Simulation summary

We ran HSE06 ΔSCF on r²SCAN+rVV10 geometries on a Zr atom (in C7H10NZr; bonded to N and 6 C, and to 2 O of the surface) of the adsorbed product of the step O-Zr(C5H5)(NMe2)2* → O-Zr(C5H5)(NMeCH2)* + HNMe2 (earlier: ZrCp(NMe2)3 binds at O-H and loses NMe2 as HNMe2) on hydroxylated m-ZrO2(-111) at a bridging OH coverage of 4.5 nm⁻² (coverage 0.75 per nm²) (remark: not checked against measurements; the product may have lower forms; less sure for a transition metal in a compound) and found that its Zr 3d5/2 chemical shift relative to Zr bonded to 3 N and 5 C in gaseous cyclopentadienyltris(dimethylamido)zirconium is -0.63 eV.
When a Zr atom (bonded to 3 N and 5 C) of intact adsorbed ZrCp(NMe2)3 on bare Cu(111) slab (coverage 0.67 per nm²) is calculated with RPBE ΔSCF on r²SCAN+rVV10 geometries (remark: not checked against measurements; less sure for a transition metal in a compound), the core-level Zr 3d5/2 binding-energy shift (relative to Zr bonded to 3 N and 5 C in gaseous ZrCp(NMe2)3, after adding the adsorbate-free surface's work function) is 0.08 eV.